Computed values

Task: estimate the r2SCAN meta-GGA result for Li21Nb3Rh2Te4 (P4/nmm).
Answer: formation energy from the elements -0.5 eV/atom